{"compound": "180° (110) domain wall of tetragonal KNbO3", "system": "at -3% biaxial strain perpendicular to the polar axis", "method": "PBEsol", "remark": "not checked against measurements; the path didn't fully converge", "barrier for the whole wall to move one step [mJ/m²]": 246.5}